DFT results

Q: What does r2SCAN give for SrW₂Si₂C [P4/mmm]?
A: The volume is 16.5 Å3/atom.

Q: What does r2SCAN give for CaPt₅Ge₂ [Immm]?
A: The R(450 nm) is 56 %, the R(550 nm) is 55 %, the R(633 nm) is 55 % and the R(650 nm) is 56 %.

Task: estimate the r2SCAN result for FeNi₃ [C2/m].
Answer: G-modulus 89.7 GPa, modulus of elasticity 235 GPa, Poisson's ratio σ 0.31, calculated density 8.86 g/cm3, B 204 GPa and Ranganathan–Ostoja-Starzewski anisotropy index 1.3

Q: What does r2SCAN give for SrCa3Au [Pm-3m]?
A: The CIELAB lightness L* is 84, the color coordinate a* is -3, the color parameter b* is 10 and the CIE 1976 a,b chroma is 10.

Task: estimate the r2SCAN+rVV10 result for uranium monobismuthide [R3̄m].
Answer: magnetization M 1.47 μB/atom

Task: estimate the r2SCAN+rVV10 result for SrSn2Te3 [Immm].
Answer: stiffness matrix element C44 5.7 GPa, stiffness matrix element C55 54.0 GPa and stiffness matrix element C66 12.9 GPa

Q: What does r2SCAN give for Nb₃W₄Cr [P4/mmm]?
A: The g(EF) is 0.47 per eV per atom.

Q: What does r2SCAN give for CeV₂O₆(IO₃) [Pbcm]?
A: The computed Eg (direct) is 0.19 eV and the computed band gap with SOC is 0.18 eV.